Simulation summary

compound  symmetry  functional  result
NbRuSb  No. 216  r²SCAN+rVV10, harmonic  max. phonon freq. (r2SCAN) 301 cm⁻¹; r²SCAN minimum phonon frequency (negative if imaginary, otherwise set to 0) 0 cm⁻¹; min ω_opt(Γ) (r2SCAN, < 0 if imaginary) 191 cm⁻¹; Sb phonon band center from r2SCAN 163 cm⁻¹; r2SCAN rms vibrational amplitude of Sb per Cartesian direction at 0 K 0.0314 Å; ⟨F⟩_Sb (r²SCAN) 212 N/m
YNiSb  F-43m  r²SCAN+rVV10, harmonic  max. phonon freq. (r2SCAN) 215 cm⁻¹; r²SCAN minimum phonon frequency (negative if imaginary, otherwise set to 0) 0 cm⁻¹; min ω_opt(Γ) (r2SCAN, < 0 if imaginary) 170 cm⁻¹; Sb phonon band center from r2SCAN 137 cm⁻¹; 1D u_rms(Sb) at 298 K (r2SCAN+rVV10) 0.069 Å
YPdSb  No. 216  r²SCAN+rVV10, harmonic  max. phonon freq. (r2SCAN) 191 cm⁻¹; r²SCAN minimum phonon frequency (negative if imaginary, otherwise set to 0) 0 cm⁻¹; min ω_opt(Γ) (r2SCAN, < 0 if imaginary) 146 cm⁻¹; Sb phonon band center from r2SCAN 129 cm⁻¹; r2SCAN rms vibrational amplitude of Sb per Cartesian direction at 0 K 0.0345 Å; ⟨F⟩_Sb (r²SCAN) 128 N/m